Simulation summary

B3 aluminium phosphide by DFT (PBE) → average electron effective mass 0.33 m_0